Calculated properties

formula; space group; theory; remark; ΔEf [eV atom⁻¹]; experiment
tetragonal KLi₂NaI₄; #121; SevenNet-0 (machine-learned potential); -; -1.38; -
tetragonal CuY₃; #123; MS2; -; -0.07; -
monoclinic GaAlK₂S₄; #5; r2SCAN+D3(BJ); doubtful: it includes the strain energy of another functional's geometry; -1.40; -
tetragonal AuNiSr₄; #123; rev-vdW-DF2; -; -0.24; -
Ca2Cu2BiAs; P-6m2; PET-OMAD-S (machine-learned potential); -; -0.61; -
trigonal NbTaSi₂C₄; #156; PET-OMAD-S (machine-learned potential); -; 0.03; -
trigonal Y₃PSe₂; #164; MS2; -; -1.91; -
tetragonal InAgAuCu; #119; r2SCAN-L; -; -0.04; -
triclinic Zn₃Mg₃S₂Se₂Te₂; #1; r2SCAN-L; doubtful: it includes the strain energy of another functional's geometry; -1.00; -
hexagonal AlPdLa; #187; r2SCAN+SOC; -; -0.76; -
Cu3Zn2Al; Cmmm; SOGGA; -; -0.16; -
cubic Al₂NiRh; #225; DFT (r2SCAN); -; -0.86; -
cubic SnInLaSc; #216; DFT (LDA); doubtful: it includes the strain energy of another functional's geometry; -0.52; -
trigonal Al₂InBAs₄; #156; DFT (PBEsol); -; -0.05; -
CaO2; Cmcm; MACE-MPA-0+D3(BJ) (machine-learned potential); -; -2.21; CaO2 (I4/mmm): formation enthalpy -2.277 eV/atom
tetragonal Ce₂NBi; #129; MACE-MPA-0 (machine-learned potential); -; -1.17; -
hexagonal In₂BaP₂; #194; SCAN+rVV10; -; -0.74; -
CoZnSi; P21/m; AM05; -; -0.31; -
tetragonal NiPdSi; #129; BEEF-vdW; -; -0.62; -
ScCoPdIn; F-43m; optB88-vdW; -; -0.51; -
orthorhombic AlLi₂BaS₄; #23; DFT (PBEsol); -; -1.33; -
tetragonal Nb₅Ta₂Ti; #139; mBEEF; -; 0.01; -
tetragonal CuNbHf; #129; hybrid DFT (HSE06); -; -0.08; -
rhombohedral hafnium tin carbide; #160; PET-OMAD-S (machine-learned potential); -; -0.82; -